Calculated properties

With HSE06, we obtain for Cu5Sc5O13 (P1) a max abs(m) in Cu atomic spheres of 0.69 μB and a max abs(m) in O atomic spheres of 0.14 μB. Calculations on triclinic Cu₅Cr₂O₁₀ (P1̄, triclinic) with HSE06 yield a max abs(m) in Cu atomic spheres of 0.74 μB, a max abs(m) in Cr atomic spheres of 0.71 μB and a max abs(m) in O atomic spheres of 0.27 μB.